(2×1)-reconstructed Si(100) surface with each dimer capped by one OH and one H and all OH on the same side of the row, band of the symmetric C-H stretch of CH3 bonded to Si (3 modes per cell) at the reacting site after the step O-H* + SiMe3(NMe2) → O-SiMe3* + HNMe2, 1.2 nm² cell by r2SCAN+rVV10 (remark: the product may have lower forms) -> lowest harmonic frequency in the band 3008 cm⁻¹, upper end of the band's harmonic frequency range 3015 cm⁻¹
(101) surface of α-cristobalite SiO2 with 4.9 Q³ silanols/nm², band of the antisymmetric deformation of CH3 bonded to C (4 modes per cell) at the reacting site after the step O-H* + Hf(MeCp)2Me(OMe) → O-Hf(MeCp)2(OMe)* + CH4, 1.6 nm² cell by r2SCAN+rVV10 (remark: such values missed their lab check in r2SCAN+rVV10; the product may have lower forms) -> lowest harmonic frequency in the band 1462 cm⁻¹, upper end of the band's harmonic frequency range 1496 cm⁻¹